Simulation summary

InGa2AlO6 (R-3); r2SCAN meta-GGA; minimum optical phonon frequency ω_min at the Γ point (imaginary modes negative): 116.1 1/cm